Calculated properties

crystal	symmetry	system	method	WF [eV]
VAu3	P4/nmm	(110) surface, 4.4 Å film	HSE06	4.8